Simulation summary

compound	space group	system	theory	result
NbMnFe	Imma	-	GGA-PBEsol	volume 12.5 Å³/atom
monoclinic Ag1 Au1 Ti2	P2/m, #10	2/2 superlattice	r²SCAN	density 9.776 g/cm³; mean distance to the nearest neighbour 2.821 Å; lattice constant a 4.980 Å; lattice constant b 2.948 Å; lattice constant c 9.267 Å; β of the conventional cell 90.19 °